{"compound": "Y₄Zn₂Ge₂AsN₇", "space_group": "No. 6", "system": "far configuration", "method": "PET-MAD-S 1.6+D3(BJ) (machine-learned potential)", "pair interaction energy (negative = attractive) [eV]": 1.073}